Simulation summary

## molybdenum (Im-3m, No. 229), Al-P complex formed by replacing two Mo atoms with one Al and one P, supercell size: 108 sites
RPBE on rescaled r²SCAN geometries results
remark: not checked against measurements; may not be converged with the k-mesh; only an order of magnitude, with no vibrational entropy
log10 of the equilibrium association constant K = [XY]/([X][Y]) in dilute solution at 100 °C (pair and free-solute concentrations per host atom): 1.7
log10 of the equilibrium association constant K = [XY]/([X][Y]) in dilute solution at 400 °C (pair and free-solute concentrations per host atom): 1.6